Simulation summary

Q: What does r2SCAN+rVV10 give for CoO2H in Pa-3?
A: The computed smallest direct band-gap energy E<sub>g</sub>,dir is 1.35 eV.

Q: What does GGA-PBE give for orthorhombic Na<sub>2</sub>PdS<sub>2</sub> in Cmc2<sub>1</sub>, no. 36?
A: The computed smallest direct band-gap energy E<sub>g</sub>,dir is 1.37 eV.

Task: estimate the HSE06 result for ZnSnN2 in Pmc21.
Answer: computed smallest direct band-gap energy E<sub>g</sub>,dir 1.29 eV

Q: What does HSE06 give for rhombohedral Lu<sub>2</sub>ZnP<sub>2</sub>S in R3m, no. 160?
A: The computed smallest direct band-gap energy E<sub>g</sub>,dir is 2.07 eV.